dehydrated amorphous SiO2 with strained, exposed Si sites and 1.4 free OH/nm², C atom (bonded to O and 2 C; one of 2 alike) of intact adsorbed acetylacetone (enol), coverage 0.69 × 10¹⁴ cm⁻² / PBEsol ΔSCF on r2SCAN+rVV10 geometries (remark: not checked against measurements; one small patch, and a learned potential made the glass; the surface is metastable, as it has a lower form; at best metastable, as a reacted form is lower; less sure, as electrons probably drifted into a level that the hole pulls down) / C 1s CLS (ref. C in gas-phase acacH, bonded to O and 2 C, heavy-neighbour distances 1.25, 1.43 and 1.50 Å) 0.88 eV
bare Ru(0001) surface, C atom (bonded to 2 H, N and C; one of 2 alike) of intact adsorbed SiMe3(NEt2), coverage 0.99 × 10¹⁴ cm⁻² / RPBE ΔSCF on r2SCAN+rVV10 geometries (remark: not checked against measurements) / core-level C 1s binding-energy shift (relative to C bonded to 2 H, N and C in gaseous SiMe3(NEt2), after adding the adsorbate-free surface's work function) -0.53 eV
hydroxylated monoclinic HfO2(001), with 7.6 bridging OH per nm², C atom (in C9H24HfN3; bonded to 2 H, N and C; one of 3 alike) of the adsorbed product of the step O-H* + Hf(NEtMe)4 → O-Hf(NEtMe)3* + HNEtMe, coverage 0.95 per nm² / HSE06 ΔSCF on r2SCAN+rVV10 geometries (remark: not checked against measurements; the product may have lower forms) / XPS chemical shift of C 1s vs. C bonded to 2 H, N and C in Hf(NEtMe)4(g) -0.46 eV
clean Si(100)-p(2×2) with buckled dimers, C atom (bonded to 3 H and Pt; C-Pt 2.03 Å; one of 2 alike) of intact adsorbed Pt(MeCp)Me3, coverage 0.85 × 10¹⁴ cm⁻² / HSE06 ΔSCF on r2SCAN+rVV10 geometries (remark: not checked against measurements; partly dissociated, with a bond stretched by over 18%; at best metastable, as a reacted form is lower; less sure, as electrons probably drifted into a level that the hole pulls down) / core-level C 1s binding-energy shift (relative to C bonded to 3 H and Pt in gaseous Pt(MeCp)Me3) 0.20 eV
sapphire (Al2O3), O_i-C_Al associate, charge -1, atom: C with 3 O at 1.17 to 1.41 Å, part of the defect / PBEsol ΔSCF on r2SCAN geometries (remark: such values missed their lab check; less sure, as charge may have moved towards the hole) / ΔE_B(C 1s) relative to C_Al (q = +1) -2.82 eV